## CdHgSSe in P3m1
sX-LDA results
computed widest gap near the Fermi level: 0.341 eV
computed gap between filled and empty levels: 0.341 eV

## SrAl in No. 63, neutral Al monovacancy (10-fold site), cell size N_atoms = 32
r2SCAN meta-GGA results
largest shift of a host atom: 0.114 Å

## Al₅P₃As₂, (010)-cut slab, slab thickness ca. 8 Å, Miller indices {110} in the underlying cubic lattice, N substitution at the outermost As positions
r2SCAN meta-GGA results
computed smallest direct gap: 1.820 eV

## Pt4Cu5 in I4/mmm
PET-OMat-S (machine-learned potential) results
formation energy: -0.12 eV per atom

## GeSi3 in Pmmn, neutral Si-on-Ge antisite, 32-atom cell
r²SCAN+rVV10 results
computed widest gap near the Fermi level: 0.706 eV
computed gap between filled and empty levels: 0.706 eV

## HfZr₂Ti₄N₇ in No. 160, Pb substituting for Ti (site 1 of 4), 25% Pb doping
r2SCAN meta-GGA results
mean distance from the doped site to its 6 nearest neighbours: 3.030 Å
change in volume per atom: 15.86 %

## NbVI6 in P-31m, neutral Nb-on-I antisite, 24-atom cell, from the pure elements
rVV10 results
formation energy: 3.65 eV

## Mg₃La₄ in No. 65, Al substituting for Mg, 1-in-12 replacement
mBEEF results
density of states within about 0.4 eV of the Fermi level: 1.305 states/eV per atom

## Zr₂FeAl₃ in No. 166, Sc substituting for Zr, 1-in-8 replacement
BEEF-vdW results
remark: doubtful: it includes the strain energy of another functional's geometry
substitution energy: 0.12 eV

## Hf₃Sn₂S₅Se₅ in No. 156, Ga substituting for Sn (site 2 of 2), 1-in-6 replacement
rVV10 results
remark: doubtful
net spin moment of the cell: 0.147 μB
largest spin moment on one atom: 0.033 μB

## β-boron trioxide in No. 36
DD-r²SCANH results
computed widest gap near the Fermi level: 12.78 eV
computed gap between filled and empty levels: 12.78 eV
experiment: B2O3 (phase not stated): band gap 9.0 eV

## La3ZnIn2 in P-3m1, (10-10) surface, 9.4 Å film
HSE06 hybrid DFT results
work function: 3.16 eV

## tetragonal SrCuO₂
DFT-LDA results
density of states within about 0.4 eV of the Fermi level: 0.287 states/eV per atom

## Ti₂Ir in No. 139, neutral Ir monovacancy, cell size N_atoms = 27
GGA-PBEsol results
density of states within about 0.4 eV of the Fermi level: 0.694 states/eV per atom

## RbNa₂SbO₄(100) in No. 121, 14.9 Å thin film
HSE12s results
computed smallest direct gap: 4.401 eV

## Sr₂Ir₂GaSi in No. 99
HSE06 hybrid DFT results
density of states within about 0.4 eV of the Fermi level: 0.410 states/eV per atom

## CaAlB₃O₇ in No. 67, neutral B monovacancy (site 1 of 2), cell size N_atoms = 48
DFT-LDA results
net spin moment of the cell: 3 μB
largest spin moment on one atom: 0.614 μB

## Hf₃Si in No. 139, neutral Hf monovacancy (site 1 of 2), 36-site supercell, μ_Hf at the Hf-rich limit
optPBE-vdW results
formation energy: 1.49 eV

## Y₃Ag₂Ga in No. 12
r2SCAN meta-GGA results
elastic Debye temperature: 252.5 K

## SrGaF₅ in No. 15
HSE06 hybrid DFT results
volume: 15.8 Å³ per atom

## K2BaMnV2O8 in P-3m1, neutral K vacancy, 28-atom cell
LDA+U results
net spin moment of the cell: 9 μB
largest spin moment on one atom: 4.577 μB

## Zr₅InPb₃ in No. 193, Cd substituting for In, 1-in-4 replacement
GGA-PBEsol results
substitution energy: 0.36 eV

## RuCuAl₄ in No. 139, neutral Al monovacancy, cell size N_atoms = 24
r2SCAN meta-GGA results
density of states within about 0.4 eV of the Fermi level: 0.407 states/eV per atom

## ilmenite nickel(II) titanate in No. 148, Se substituting for Ti, 1-in-8 replacement
r2SCAN meta-GGA results
remark: not the ground state
lattice constant a: 5.029 Å
lattice constant c: 13.90 Å
mean distance from the doped site to its 6 nearest neighbours: 2.110 Å
change in volume per atom: 1.443 %

## HfTiC₂ in No. 59
MVS results
density of states within about 0.2 eV of the Fermi level: 0.120 states/eV per atom

## SnGeSi₄N₈ in No. 82, neutral native Ge interstitial, pure-element reservoirs, 28-atom supercell
SevenNet-0 (machine-learned potential) results
remark: doubtful
formation energy: 4.86 eV

## CaLaIr in No. 62
r2SCAN meta-GGA results
lattice constant a: 8.165 Å
lattice constant b: 4.480 Å
lattice constant c: 8.791 Å

## AgIn₃Sn₂S₈ in No. 160, Te substituting for S (next to 1 Ag, 2 In and 1 Sn), 1-in-16 replacement
HSE06 hybrid DFT results
substitution energy: 0.63 eV

## Nb₂Rh₂AsP in No. 11
GGA-PBEsol results
formation energy: -0.83 eV per atom

## ScRhGe in No. 62
HSE06 hybrid DFT results
density of states within about 0.4 eV of the Fermi level: 0.273 states/eV per atom

## Ti₈Si₄CdSb₁₁ in No. 44
HSE06 hybrid DFT results
density of states within about 0.4 eV of the Fermi level: 0.329 states/eV per atom

## FeCo₂Al₈(001) in No. 71, 15.9 Å thin film
MACE-MPA-0 (machine-learned potential) results
remark: not the ground state
surface energy: 1.68 J/m²